DFT results

Task: estimate the r²SCAN+rVV10 result for a CuZn(110) coating on ZrO2(−111) (baddeleyite type) (remark: this method failed a lab check: a work of adhesion's change between two substrates).
Answer: work of separation 0.820 J m-2, effective work of adhesion min(W_sep, 2γ_metal) 0.818 J m-2 and wetting angle 120 degrees

Q: What does r²SCAN+rVV10 give for YPt3(100) on top of SrH2(011) (remark: this method failed a lab check: work of separation)?
A: The work of separation is 2.45 J m-2.

Q: What does r²SCAN+rVV10 give for SrCl2(111) on top of SiSe2(010)?
A: The work of separation is 0.196 J m-2, the closest atomic contact across the interface is 3.33 Å and the interface dipole Δ is 0.281 eV.

Q: What does r²SCAN+rVV10 give for Ni2Si(001) on top of Ba4Sb2O(001) (remark: this method failed a lab check: work of separation)?
A: The work of separation is 1.26 J m-2.

Q: What does r²SCAN+rVV10 give for P42/mnm V8N(100) on Fm-3m Au(100)?
A: The work of separation is 4.48 J m-2, the closest atomic contact across the interface is 2.67 Å and the work function difference (V8N minus Au) is -1.14 eV.

Q: What does r²SCAN+rVV10 give for CuAl2(101) on top of RbF(100) (remark: this method failed a lab check: work of separation)?
A: The work of separation is 0.542 J m-2.

Q: What does r²SCAN+rVV10 give for OsSb2(010) on top of CaPdF6(01-12)?
A: The work of separation is 1.70 J m-2, the closest atomic contact across the interface is 1.98 Å and the interface dipole Δ is -1.30 eV.

Task: estimate the r²SCAN+rVV10 result for trigonal Si3N4(10-10) on top of KMgF3(110).
Answer: work of separation 2.18 J m-2, closest atomic contact across the interface 1.63 Å and interface dipole Δ 1.81 eV